[TPSS] lithium iodide (LiI) in P6_3mc, #186, (10-10) surface, film thickness 11.9 Å (remark: doubtful: it includes the strain energy of another functional's geometry): surface energy σ = 0.1 J/m²
[PW91] KCoMnAs2 in I-4m2, #119, (100) surface, film thickness 7.6 Å: WF = 3.6 eV
[optB88-vdW] PtSb2 in P-3m1, (10-10) surface, 3.5 Å film: density of states N(E) averaged over approximately EF ± 0.2 eV = 1.032 states/eV per atom
[PBE0@PBE] MgZnO2 in R3m, #160, (11-20) surface, film thickness 9.8 Å: calculated bandgap energy = 4.3 eV [expt.: Mg0.5Zn0.5O (alloy): band gap = 4.5 eV (film)]
[DFT-PBE] TiPtSi in F-43m, #216: calculated largest eigenvalue gap in the neighborhood of the Fermi level = 0.883 eV, calculated gap between the highest occupied and lowest unoccupied levels = 0.883 eV
[PET-OMat-S (machine-learned potential)] BaPtSi3 in I4mm, neutral C interstitial, 25-atom cell, from the pure elements: defect formation enthalpy ΔHf = 1.3 eV
[DFT-PBE] HfRh3 in Pm-3m, (111) surface, 4.5 Å film: density of states N(E) averaged over approximately EF ± 0.2 eV = 1.226 states/eV per atom
[PW91] HfVO4 in Pc, #7, (010) surface, film thickness 4.9 Å: calculated bandgap energy = 0.3 eV
[DFT-PBEsol] ZnCdTi2O6 in R3, #146 (remark: doubtful): harmonic mean of the directional hole effective masses = 1.769 m_0
[rSCAN] silicon (Si), (111) surface, H-passivated thin film, t = 15.7 Å: conduction band minimum below the vacuum level = 3.8 eV
[PBE+D3(BJ)] Mg4H2O5 in P-3m1, #164, freestanding sheet, 1 ML: IP = 3.6 eV
[DFT (LDA)] MgSn3O4 in I4mm, sheet, 1 layer (remark: doubtful): conduction band minimum below the vacuum level = 2.3 eV
[PBE+D3(BJ)] arsenic triselenide (As2Se3) in C2/m, #12: harmonic mean of the directional hole effective masses = 0.243 m_0
[DFT-PBEsol] rocksalt scandium nitride, (001) surface, film thickness 6.7 Å: conduction band minimum below the vacuum level = 3.5 eV
[DFT-PBEsol] Na3Pb2 in C2/m, #12 (remark: doubtful): density of states N(E) averaged over approximately EF ± 0.2 eV = 0.286 states/eV per atom
[optB88-vdW] PbSe in Cmcm, sheet, 2 layers: conduction band minimum below the vacuum level = 3.5 eV [expt.: PbSe (Fm-3m): electron affinity = 4.2 eV]
[DFT-PBEsol] Ge3N4 in I-43d, In substituting for Ge, 16.7% In: lattice constant a = 6.969 Å, average bond length at the dopant site (4 nearest neighbors) = 2.039 Å, change in average atomic volume = 7.079 %
[PET-OMat-S (machine-learned potential)] TaAl in R-3m, #166, (10-10) surface, film thickness 6.8 Å: surface energy σ = 1.7 J/m²
[PET-OMAD-S (machine-learned potential)] ScHf3 in P6_3/mmc, #194, (0001) surface, film thickness 10.1 Å: surface energy σ = 1.5 J/m²
[DFT-PBE] GeSi4C5 in I-4m2, Ga substituting for Ge, 1 in 5: lattice constant a = 3.135 Å, length of lattice vector c = 22.25 Å, average bond length at the dopant site (4 nearest neighbors) = 2.036 Å, change in average atomic volume = 0.308 %
[PBE+D4] bismuth telluride (Bi2Te3) in R-3m, #166, neutral Bi vacancy, in the tellurium-rich limit, using a cell of 35 atoms (remark: doubtful: it includes the strain energy of another functional's geometry): defect formation enthalpy ΔHf = 2.0 eV
[rev-vdW-DF2] niobium (Nb), Pb at a substitutional site, 1/32 substitution: density of states N(E) averaged over approximately EF ± 0.4 eV = 1.269 states/eV per atom
[DFT-r2SCAN] NiCu6 in C2/m, #12, (100) surface, film thickness 12.4 Å: average distance from each atom to its closest neighbor = 2.469 Å, film thickness t from the outermost nuclear positions = 11.60 Å, shortest interatomic distance = 2.418 Å
[DFT-PBE] Mg2SnSiN4 in I-4, #82, neutral Mg vacancy (site 1 of 2), 32 atoms/cell: calculated largest eigenvalue gap in the neighborhood of the Fermi level = 0.833 eV, calculated gap between the highest occupied and lowest unoccupied levels = 0.447 eV